the reaction MoO2Cl2(g) + 5 SiH2I2(g) → MoSi2(s) + SiCl2(g) + 2 SiO(g) + 5 H2(g) + 5 I2(g) was studied in ωB97M(2) with measured sublimation enthalpies and rev-vdW-DF2's formation energy of the solid (remark: the same calculation in ωB97M-V missed its lab check), where its 298 K reaction enthalpy equals 7.91 eV.
the reaction MoO2(acac)2(g) + 11 H2O2(g) → Mo(s) + 10 CO(g) + 18 H2O(g) (acac: acetylacetonate) was studied in CCSD(T) with measured sublimation enthalpies, where its 298 K reaction enthalpy equals -29.06 eV.